Simulation summary

Compound  Space group  Case  Method  Remark  Result  measured
wolframite nickel tungstate  -  Bi_{Ni} center, 1 out of 4  r2SCAN+rVV10  not the ground state  calculated widest gap near the Fermi level 1.656 eV; calculated gap between filled and empty levels 0.000 eV  undoped NiWO4 (wolframite, P2/c): band gap = 2.97 eV
Ge₂Bi₂Te₅  R3m  -  DFT-r2SCAN  -  calculated widest gap near the Fermi level 0.365 eV; calculated gap between filled and empty levels 0.365 eV  -
La₂MgO₄  Cmce  -  vdW-DF-cx  -  calculated widest gap near the Fermi level 3.222 eV; calculated gap between filled and empty levels 3.222 eV  -
HfSnO4  I-4m2  neutral O vacancy (next to 1 Hf and 2 Sn), 30-atom cell  DD-r2SCANH  -  calculated widest gap near the Fermi level 3.645 eV; calculated gap between filled and empty levels 3.645 eV  -
TlSn2Br5  Fmmm  Sb substituting for Sn, 1 in 8  DFT (LDA)  -  calculated widest gap near the Fermi level 1.583 eV; calculated gap between filled and empty levels 0.000 eV  -
AcZn2VN4  I-42m  -  DFT-HSE06  -  calculated widest gap near the Fermi level 2.383 eV; calculated gap between filled and empty levels 2.383 eV  -
purpurite (manganese(III) phosphate)  -  Ti_{Mn} center, Ti doping level: 12.5%  PBE0  not the ground state; doubtful  calculated widest gap near the Fermi level 1.535 eV  -
Bi₂ZnBa₂  C2/c  -  DFT-HSE06  -  calculated widest gap near the Fermi level 0.570 eV; calculated gap between filled and empty levels 0.570 eV  -
Ti₃Si₅C₈  Pm  P_{C} center (site 3 of 8), 1 out of 16  DFT-PBEsol  -  calculated widest gap near the Fermi level 0.904 eV; calculated gap between filled and empty levels 0.000 eV  -
W3MoS2Se6  Cm  neutral Se interstitial, 24-atom cell  rVV10  doubtful: the cells may differ in a second way, such as a distortion that only some of them made, so their differences needn't come from the stated change  calculated widest gap near the Fermi level 0.532 eV; calculated gap between filled and empty levels 0.532 eV  -
VAl2Cl8  C2/c  neutral V-on-Al antisite, 44-atom cell  DFT-r2SCAN  -  calculated widest gap near the Fermi level 1.270 eV; calculated gap between filled and empty levels 1.270 eV  -
CdZnSnSe4  I-4  Sb substituting for Sn, 1 in 5  DFT-PBEsol  doubtful: the moment doesn't fit the electron count, so bands are partly filled on this k-mesh  calculated widest gap near the Fermi level 0.475 eV; calculated gap between filled and empty levels 0.000 eV  -
Pb8Sn2S5Se5  P-1  In substituting for Sn, 1 in 4  DFT-HSE06  -  calculated widest gap near the Fermi level 0.341 eV; calculated gap between filled and empty levels 0.000 eV  -
cinnabar (HgS)  P3221  Cd substituting for Hg, 16.7% Cd  HSE06+D3  -  calculated widest gap near the Fermi level 2.398 eV; calculated gap between filled and empty levels 2.398 eV  undoped HgS (α (cinnabar, hexagonal), P3121): band gap = 2.0 eV
cubic magnesium germanide  -  Li_{Mg} center, 1 out of 32  optB88-vdW  -  calculated widest gap near the Fermi level 0.268 eV; calculated gap between filled and empty levels 0.000 eV  undoped Mg2Ge (antifluorite, Fm-3m): band gap = 0.54 eV (298 K, indirect)
InBi₃Te₆  Cm  Sb_{Bi} center (site 3 of 3), 1 out of 9  B3PW91  doubtful  calculated widest gap near the Fermi level 0.806 eV; calculated gap between filled and empty levels 0.806 eV  -